First-principles data

sodium tetraiodoindate (NaInI4) (P3m1) by PBE+D3(BJ) -> ρ 5.157 g/cc, avg. NN distance r_NN 3.091 Å, a 4.328 Å, unit-cell parameter c 12.81 Å, average distance from the I site to the atoms in its nearest-neighbour shell 3.211 Å
sodium zinc antimonide (NaZnSb) (P4/nmm) by DFT (PBE) (remark: doubtful) -> DOS within ~0.2 eV of E_F 0.116 states/eV per atom